First-principles data

- Zr3SnO8 [Immm]: GW (G₀W₀@r²SCAN) calculated VBM–CBM gap 4.4 eV
- TlSe-type In<sub>0.5</sub>Ga<sub>0.5</sub>Te(100) surface, 4.1 Å film: HISS calculated minimum direct energy gap 1.038 eV
- BiSn<sub>2</sub>Au(11-20) surface [R-3m, no. 166], 6.4 Å film: DFT (r2SCAN) electron work function 4.2 eV
- InTlF<sub>3</sub>(110) surface [C2/m, no. 12], 8.4 Å film: DFT-PBEsol ionization potential 6.1 eV
- ordered K<sub>0.6</sub>Na<sub>0.4</sub>I [Immm, no. 71]: HSE12s calculated VBM–CBM gap 4.7 eV
- WMnAl<sub>2</sub>O<sub>8</sub> [Cmmm, no. 65]: hybrid DFT (HSE06) calculated largest gap near E<sub>F</sub> 1.922 eV, calculated E<sub>gap</sub> (HOMO-LUMO) 1.922 eV, maximum spin magnetic moment on a single atom 2.910 Bohr magnetons
- W<sub>3</sub>ZrHf<sub>2</sub>N<sub>6</sub> [P3, no. 143]: PET-MAD-S 1.6 (machine-learned potential) cell volume per atom 12 Å3/atom
- chalcopyrite ZnGeAs<sub>2</sub> [I-42d, no. 122], substitutional W impurity at the Ge site (W<sub>Ge</sub>), 1 in 10: hybrid DFT (HSE06) lattice parameter a 5.701 Å, c lattice constant 11.25 Å, average distance from the dopant site to its 4 nearest neighbors 2.451 Å, lattice volume change on a per-atom basis 0.347 %
- Hg<sub>2</sub>ZnSeTe<sub>2</sub> [C2, no. 5]: DFT (r2SCAN) calculated VBM–CBM gap 1.4 eV
- NbSi<sub>15</sub>N<sub>16</sub>O<sub>8</sub> [P1, no. 1]: HISS (remark: doubtful) calculated largest gap near E<sub>F</sub> 3.028 eV
- Tb2NiAs2 [P63/mmc], Ag replacing Ni, sublattice concentration 1/6: DFT (r2SCAN) DOS near E<sub>F</sub> (about ±0.4 eV) 0.891 states/eV per atom, degree of spin polarisation around E<sub>F</sub> -64.86 %, net spin magnetisation per cell 72.81 Bohr magnetons, maximum spin magnetic moment on a single atom 5.995 Bohr magnetons
- Pt<sub>3</sub>CaB [P-6m2, no. 187], neutral interstitial O (O<sub>i</sub>), 30-atom cell, from the pure elements: MACE-MPA-0 (machine-learned potential) formation energy E<sub>f</sub> -1.2 eV
- Ru<sub>4</sub>YAs<sub>6</sub>P<sub>6</sub> [R-3, no. 148]: TPSS (remark: doubtful: it includes the strain energy of another functional's geometry) ΔE<sub>mix</sub> vs. Im-3 YRu<sub>4</sub>P<sub>12</sub> and Im-3 YRu<sub>4</sub>As<sub>12</sub> 29.18 meV atom⁻¹
- SrCl4 [P-1], (100) surface, 15.3 Å film: MACE-MPA-0 (machine-learned potential) surface energy 0.1 J/m2
- HfSn2SiO8 [Immm]: DFT-PBEsol longitudinal wave speed c<sub>L</sub> in a polycrystal 6.877 km s⁻¹, transverse wave speed c<sub>T</sub> in a polycrystalline solid 3.644 km s⁻¹, Debye temperature Θ<sub>D</sub> from the average sound velocity 542.6 K
- Sc3RhPd2Ga3 [P-62m], (10-10) surface, 6.3 Å film: DFT (r2SCAN) electron work function 3.6 eV
- Al<sub>4</sub>Np [Imma, no. 74], substitutional In impurity at the Al site (In<sub>Al</sub>) (11-fold site), 6.25% In: hybrid DFT (HSE06) (remark: not the ground state) DOS near E<sub>F</sub> (about ±0.4 eV) 0.299 states/eV per atom, degree of spin polarisation around E<sub>F</sub> -1.03 %, net spin magnetisation per cell 16.19 Bohr magnetons, maximum spin magnetic moment on a single atom 3.625 Bohr magnetons
- Ga<sub>2</sub>B<sub>5</sub>N<sub>6</sub>As [Cm, no. 8]: MS1 calculated largest gap near E<sub>F</sub> 0.734 eV, calculated E<sub>gap</sub> (HOMO-LUMO) 0.734 eV
- NaCoF3 [Cmcm], (110) surface, 5.7 Å film: DFT-PBEsol surface energy 0.5 J/m2
- Y<sub>2</sub>SbTe [R-3m, no. 166], neutral interstitial O (O<sub>i</sub>), 28-atom cell: DFT (r2SCAN) largest displacement of a host atom 0.443 Å
- Mo<sub>2</sub>TiS<sub>5</sub>Se, substitutional I impurity at the S site (I<sub>S</sub>) (site 1 of 5) in a sheet, 1 in 15: DFT (r2SCAN) (remark: doubtful) electron work function 5.6 eV
- MgZn5Ge3O12 [P1]: SevenNet-l3i5 (machine-learned potential) cell volume per atom 14 Å3/atom
- W3Ni2N [P4132], neutral Ni vacancy, 24-atom cell: DFT (r2SCAN) largest displacement of a host atom 0.079 Å
- Ca<sub>2</sub>CdAsBi(100) surface [Cmc2<sub>1</sub>, no. 36], 6.7 Å film: hybrid DFT (HSE06) ionization potential 4.2 eV